Within r2SCAN on r2SCAN+rVV10 geometries, a surface Ta atom (bonded to 10 Ta, and to O of the adsorbate; level with the adsorbate-free surface's top heavy atom; one of 3 alike) beside the adsorbed product of the step Ru(dmbd)(CO)3 → Ru(dmbd)(CO)2* + CO* (dmbd = 2,3-dimethylbutadiene) on adsorbate-free Ta(110) (coverage 0.81 per nm²) (remark: the product may have lower forms) is found to have an initial-state ΔBE(Ta 4f7/2) range across like atoms (max − min) of 0.06 eV.